Computed values

crystal, symmetry, case, functional, result
CaTlSCl, R3m, -, rev-vdW-DF2, electron band mass 1.22 m₀
Ti2NbAl9(001), Immm, thickness t = 17.2 Å, HSE12s, density of states within about 0.2 eV of the Fermi energy 0.380 states/eV per atom
Ca4Mg2CoRh3, C2, -, PBEsol+DMFT, largest persistent d-electron local moment in the paramagnet 1.000 μ_B; largest instantaneous d-shell magnetic moment 1.495 μ_B; quasiparticle mass renormalisation 1.982
Ta3Nb5(110), P4/mmm, thickness t = 9.3 Å, DFT (PBEsol), surface energy 2.40 J m⁻²